crystal	symmetry	system	functional	remark	result
Ti₃Si₄C₇	R3m	(101̄0) biaxial strain, ε = -2%	GGA-PBEsol	doubtful	mean high-frequency relative permittivity 12.88; orientationally averaged refractive index in the long-wavelength limit 3.590
SnZrCa₂N₄	P2/m	-	GGA-PBEsol	doubtful	mean high-frequency relative permittivity 8.826; orientationally averaged refractive index in the long-wavelength limit 2.971
GaInLi₂Se₄	I4̄	under 4.5 GPa	r²SCAN+D4	-	mean high-frequency relative permittivity 5.495; orientationally averaged refractive index in the long-wavelength limit 2.344; signed birefringence (n_ε − n_ω) 0.058
RbCdYBr5Cl	P1	-	r²SCAN+D3(BJ)	-	mean high-frequency relative permittivity 2.870; orientationally averaged refractive index in the long-wavelength limit 1.694
SnIrNb	F4̄3m	-	GGA-PBEsol	doubtful	mean high-frequency relative permittivity 21.99; orientationally averaged refractive index in the long-wavelength limit 4.689
Th3P4-type Hf₃N₄	-	-	r²SCAN+D3(BJ)	-	mean high-frequency relative permittivity 10.12; orientationally averaged refractive index in the long-wavelength limit 3.182; signed birefringence (n_ε − n_ω) 0.000
RbK₃Ge₂As₄	Cm	under uniaxial strain of +2% in the [100] direction, other dimensions fixed	r²SCAN	doubtful	mean high-frequency relative permittivity 5.996; orientationally averaged refractive index in the long-wavelength limit 2.449
Cs₂PoBr₂Cl₄	I4/mmm	-	r²SCAN	-	mean high-frequency relative permittivity 3.201; orientationally averaged refractive index in the long-wavelength limit 1.789; signed birefringence (n_ε − n_ω) 0.077